Computed values

the study of doping limits (r²SCAN, against HSE06's band edges) predicts that ilmenite MgTiO3 has a p-type doping limit above the valence-band top of 2.07 eV and a n-type doping limit below the conduction-band bottom of 0.31 eV. DFT (PBEsol) gives a dilute S dopant in zirconium aluminum carbide (Zr4AlC2) in Cmcm, #63 a heat of solution of S on C's site of -3.62 eV, a heat of solution of S on C's site at saturation of 0.11 eV and a change of volume by one atom of S on C's site of 9.2 Å³. HSE06 hybrid DFT predicts that a neutral vacant O site (Va_{O}) in ordered Ge0.5Si0.5O2 in I-4, #82 (O-rich conditions) has a formation energy of 4.04 eV. r2SCAN meta-GGA gives MoRu4Al3 intermetallic in Im-3m, #229 a formation energy of -0.59 eV/atom. r²SCAN+rVV10 gives magnesium manganese telluride (MgMnTe2) in P-3m1, #164 a largest atomic moment of 4.45 μB, a magnetisation of 0.00 T and a lead of parallel spins over the best other order of -15 meV per magnetic atom. r²SCAN+rVV10 predicts that Ce4Pd3Bi8 intermetallic in P-4m2, #115 has a net magnetic moment of 0.00 μB/atom. r2SCAN meta-GGA predicts that the (100) surface of FeSi-type ReSi has a surface energy of 2.58 J/m2. r²SCAN+rVV10 gives Ni2PdSb6 in P-31m (face: (0 0 1)) a surface energy of the lowest termination of (001) of 0.73 J/m². r2SCAN meta-GGA predicts that Zr6Rh7Al16 in Fm-3m has a volume of 15.9 Å³/atom. r2SCAN meta-GGA predicts that Sr16Y8Ta7SbO48 in I4/m, #87 has a density of 6.27 g/cm³, an energy above competing phases of 15 meV/atom and a cohesive energy of 6.57 eV/atom. r²SCAN+rVV10 predicts that the (010) surface of yttrium indium telluride (YInTe3) in Cmc21, #36 has a surface energy of 0.12 J/m2. r2SCAN meta-GGA gives a dilute In dopant in hafnium niobium carbide (HfNbC) in Pmn21, #31 a heat of solution of In on Hf's site of 2.68 eV, a heat of solution of In on Hf's site at saturation of 3.46 eV, a change of volume by one atom of In on Hf's site of -0.6 Å³ and a binding energy of In on Hf's site with a vacancy of 1.51 eV. r2SCAN meta-GGA gives lithium yttrium germanide (LiYGe) in P-62m, #189 a formation energy of -0.82 eV/atom. r2SCAN meta-GGA gives MgZr3Zn4 intermetallic in I4/mmm, #139 a density of 6.50 g/cm³, an energy above competing phases of 10 meV/atom, a cohesive energy of 3.37 eV/atom and a states at Fermi level of 0.34 per eV per atom. GW (G0W0 from r²SCAN) gives potassium erbium telluride (KErTe2) in R-3m, #166 (start: r²SCAN) (remark: 4f levels left out) a calculated band gap of 2.67 eV. r2SCAN meta-GGA gives Pd48BP15 in Cm, #8 a density of 9.97 g/cm³, an energy above competing phases of -2 meV/atom, a cohesive energy of 4.46 eV/atom and a states at Fermi level of 0.32 per eV per atom. r2SCAN meta-GGA gives strontium vanadium oxide (SrV3O9) in C2221, #20 a formation energy of -2.49 eV/atom. r2SCAN meta-GGA gives a neutral O vacancy in Nd3GdAl4O12 in Pm (O-rich) a formation energy of 6.84 eV. r2SCAN meta-GGA gives the H interstitial (H_{i}) in nickel rhodium arsenide (NiRhAs) in P4mm, #99 a binding energy of one added H atom of -0.01 eV, a volume that one added H atom takes up of 3.5 Å³ and a change of the cell's net moment with one H atom added of -0.86 μB. DD-RSH-CAM with spin-orbit coupling gives hexagonal perovskite Ba5Ta4O15 a calculated excess of the least direct gap over the band gap by DD-RSH-CAM of 0.01 eV. DD-RSH-CAM with spin-orbit coupling gives YSb3S6 in P21/m, #11 a calculated band gap of 1.57 eV. r²SCAN+rVV10 gives K3Mg2Cl7 in I4/mmm a formation energy of -2.28 eV/atom. r2SCAN meta-GGA predicts that Fe2Co intermetallic in Cmcm, #63 has a shear modulus of 107 GPa and a Young's modulus of 271 GPa. r2SCAN meta-GGA gives NiRh2 intermetallic in I4/mmm, #139 (remark: the magnetic order is undecided) a net magnetic moment of 0.84 μB/atom. r2SCAN meta-GGA gives Y2Zr2N3 in Cm a net magnetic moment of 0.00 μB/atom. revTPSS gives rhodium boride (Rh7B3) in P63mc, #186 a formation energy of -0.26 eV/atom. r2SCAN meta-GGA predicts that TbGa3 intermetallic in P63/mmc, #194 has a density of 7.98 g/cm³, an energy above competing phases of -5 meV/atom and a states at Fermi level of 0.25 per eV per atom. r2SCAN meta-GGA gives samarium palladium germanide (Sm3Pd2Ge3) in Cmcm, #63 a density of 8.55 g/cm³, an energy above competing phases of 12 meV/atom and a states at Fermi level of 0.32 per eV per atom. HSE06 hybrid DFT predicts that potassium silver oxide (KAgO) in I4/mmm, #139 has a calculated least direct gap of 2.97 eV. r2SCAN meta-GGA predicts that the (010) surface of Ho6TlGa2 intermetallic in Immm, #71 has a surface energy of 1.31 J/m2. r²SCAN+rVV10 predicts that cesium tin selenide (Cs2Sn2Se5) in C2/c, #15 has a net magnetic moment of 0.00 μB/atom. r2SCAN meta-GGA gives La3CoO7 in Cmcm a formation energy of -2.80 eV/atom.